Crystal; Symmetry; System; Theory; Result
HRhS2; -; ultrathin sheet; DFT-LDA; "calculated widest gap near the Fermi level 0.550 eV; calculated gap between filled and empty levels 0.550 eV"
Sn2Ag4Ba3; C2/m; (0 0 1)-oriented surface, d_slab = 9.3 Å; HSE06 hybrid DFT; work function 3.5 eV